orthorhombic MgScPd5Pt (I212121, #24)
functional: DFT-PBEsol
volume: 15.1 Å³/atom

PbHgSSe (P3m1), Ga substituting for Pb, 1 in 9
functional: DFT-r2SCAN
lattice constant a: 4.318 Å
lattice constant c: 7.073 Å
mean distance from the doped site to its 3 nearest neighbours: 2.225 Å
change in volume per atom: -0.148 %

Mn2Fe3Pt2Ni3 (P4mm)
functional: DFT-r2SCAN
remark: not the ground state
magnetic moment: 2.03 μB/atom

monoclinic VP4 (001) (C2/m, #12), 14.6 Å thick
functional: DFT-PBEsol
work function: 5.17 eV

rhombohedral RbRuF6 (11-20) (R-3m, #166), 7.8 Å thick
functional: DFT-r2SCAN
theoretical band gap: 2.13 eV

trigonal Pt7Ni2 (11-20) (P-31m, #162), 7.1 Å thick
functional: DFT-r2SCAN
density of states within about 0.2 eV of the Fermi level: 1.052 states/eV per atom
spin polarisation near the Fermi level: -34.01 %
largest spin moment on one atom: 1.256 μB

triclinic Cu7GaAl4 (P-1, #2), neutral copper on the aluminum site (next to 4 Al and 8 Cu), 24-atom supercell, elemental reference states
functional: OFR2
remark: doubtful: it includes the strain energy of another functional's geometry
formation energy: 0.07 eV

InGa2AlAs4 (I-4), neutral Ga-on-Al antisite, 32-atom cell, from the pure elements
functional: r²SCAN+D3(BJ)-ATM
formation energy: 0.34 eV

cubic TiPdNiGa (F-43m, #216)
functional: DFT-PBEsol
remark: without LO-TO splitting
highest zone-center phonon: 230 cm-1

ZrPd2Cu (Pmmn)
functional: MS0
density of states within about 0.4 eV of the Fermi level: 0.404 states/eV per atom

monoclinic In3Ga2P5 (C2, #5)
functional: DFT (LDA)
remark: doubtful: it includes the strain energy of another functional's geometry
formation energy: -0.29 eV/atom

LaNiRhSn2 (P4/nmm), (100) surface, 8.8 Å film
functional: DFT-r2SCAN
surface energy: 1.16 J/m2

tetragonal VW8 (110) (I4/mmm, #139), 13.3 Å thick
functional: DFT-HSE06
remark: doubtful: it includes the strain energy of another functional's geometry
surface energy: 3.72 J/m2

hexagonal ScHfPd6 (P63/mmc, #194), manganese-on-scandium substitution, 1 out of 4
functional: DFT-r2SCAN
substitution energy: 2.27 eV

Y2Ni6B, slab cut parallel to the (111) plane, around 9 Å in thickness, indices relative to the ordered structure's axes, outermost Y exchanged for Dy
functional: DFT-PBEsol
work function: 3.68 eV

rhombohedral ZrTi6N7 (R-3m, #166)
functional: DFT-PBEsol
formation energy: -1.93 eV/atom

tetragonal In2Al3As3Sb2 (I-4m2, #119)
functional: PBE0
theoretical band gap: 1.87 eV

Hf4C2AsSe (P-6m2), (11-20) surface, 6.8 Å film
functional: DFT-r2SCAN
surface energy: 2.22 J/m2

LaUAs2 (P4/mmm)
functional: DFT-HSE06
theoretical band gap: 0.00 eV

tetragonal YCo2BGe (100) (I4mm, #107), 7.4 Å thick
functional: vdW-DF3-opt1
density of states within about 0.2 eV of the Fermi level: 0.502 states/eV per atom

monoclinic Ca3YZr2N6 (C2/m, #12)
functional: DFT-PBEsol
volume: 13.5 Å³/atom

MnRu2As (P4/mmm), neutral As vacancy, 32-atom cell, from the pure elements
functional: DFT-PBEsol
formation energy: 1.28 eV

monoclinic RbVCl6 (010) (C2/m, #12), 6.9 Å thick
functional: DFT-HSE06
remark: doubtful: it includes the strain energy of another functional's geometry
surface energy: 0.01 J/m2

HgZnS2, slab cut parallel to the (100) plane, around 10 Å in thickness, indices relative to the ordered structure's axes, outermost S exchanged for Se
functional: HISS+SOC
ionization potential: 6.58 eV